DFT results

Compound; System; Functional; Remark; Ir 4f7/2 core-level binding energy relative to E_F (calibrated against one experimental peak) [eV]; Iridium 4f7/2 core-electron binding energy shift (ΔCEBE) from the same level in the substrate [eV]
0.25 ML O(fcc)/Ir(111)-(2×2); "surface Ir atom (bonded to 9 Ir, and to 2 C of the adsorbate; 1.1 Å below the adsorbate-free surface's top heavy atom; one of 2 alike) beside intact adsorbed benzene, adsorbed at an areal density of 0.98/nm²"; RPBE ΔSCF on r²SCAN+rVV10 geometries; "its lab check passed, but had no case like this; a bond of the surface opens"; 60.71; -0.10